pair of (001) TiN electrodes separated by amorphous HfO₂ and amorphous SiO₂ (stack enriched in O by 1.7 atoms/nm²), Ti atom (bonded to 1 C at 1.87 Å and 5 N at 2.11 to 2.35 Å; bonded to the added C; in the electrode's outer plane against the amorphous HfO2) at C on O's site (2.1 Å into the amorphous HfO2 from the electrode's outer plane) in a stack | r²SCAN (remark: one small model of the interface; includes a wider rearrangement of the stack) | topological (Bader) charge of Ti in the ground state 1.88 e
bare rutile TiO2(110), surface Ti atom (bonded to 5 O; 1.4 Å below the surface's top heavy atom; one of 6 alike) | r2SCAN on r2SCAN+rVV10 geometries (remark: less sure, as electrons probably drifted into a level that the hole pulls down) | Bader atomic charge q(Ti) in the core-hole final state, hole charge counted 2.08 e